hybrid DFT (HSE06) predicts that the Ti$_{\mathrm{Hf}}$-Mg$_{\mathrm{Hf}}$ associate in m-hafnium(IV) oxide (q = -1, S = 1/2, approximately C1 symmetry) (remark: this charge is never the stable one) has a net unpaired spin on all hafnium atoms combined of -0.03 electrons, a net unpaired spin on all magnesium atoms combined of 0.00 electrons, a net unpaired spin on all oxygen atoms combined of 1.03 electrons and a net unpaired spin on all titanium atoms combined of 0.00 electrons.
PBEsol on HSE06 geometries gives the Y$_{\mathrm{Zr}}$-Ta$_{\mathrm{Hf}}$ associate in hafnium zirconate [Pc] (polar orthorhombic phase, alternating Hf/Zr (001) layers, charge state -1, S = 1/2, approximately C1 symmetry) a net unpaired spin on all hafnium atoms combined of 0.03 electrons, a net unpaired spin on all oxygen atoms combined of 0.26 electrons, a net unpaired spin on all tantalum atoms combined of 0.54 electrons, a net unpaired spin on all yttrium atoms combined of 0.00 electrons and a net unpaired spin on all zirconium atoms combined of 0.17 electrons.
DD-PBE0 on HSE06 geometries predicts that a Ni$_{\mathrm{Hf}}$ center in hafnon (hafnium(IV) silicate) (q = 0, S = 1, approximate C1 symmetry) has a net unpaired spin on all hafnium atoms combined of 0.00 electrons, a net unpaired spin on all nickel atoms combined of 1.79 electrons, a net unpaired spin on all oxygen atoms combined of 0.20 electrons and a net unpaired spin on all silicon atoms combined of 0.01 electrons.